Simulation summary

BEEF-vdW gives the (110) surface plane of La2AgCu (Pmc2_1) (11.0 Å slab) a work function of 3.88 eV.